Simulation summary

When p-type carriers in monoclinic Sc4GeTe4 (C2/m, monoclinic) is calculated with r²SCAN + spin-orbit coupling (remark: The undoped crystal's own electrons and holes change the coefficient by 10 μV/K or more up to 10²⁰ per cm³ at 300 K, up to 10²⁰ at 600 K and up to 10²⁰ at 900 K, and the second set's often at heavier doping and lower temperature too. Those values, of which some even have their sign reversed, hang on the overlap, and on giving electrons and holes the same relaxation time. r2SCAN can close a real gap. HSE06 gives these bands no gap), the thermopower at 900 K for a doping level of 1e+18 cm⁻³ is -34 uV/K, the thermopower at 900 K for a doping level of 1e+19 cm⁻³ is -33 uV/K, the thermopower at 900 K for a doping level of 1e+20 cm⁻³ is -26 uV/K and the thermopower at 900 K for a doping level of 1e+21 cm⁻³ is 38 uV/K.